compound & space group & functional & mean atomic volume [Å3/atom] \\
\hline
PaTe$_3$ & Cmcm, No. 63 & rev-vdW-DF2 & 29 \\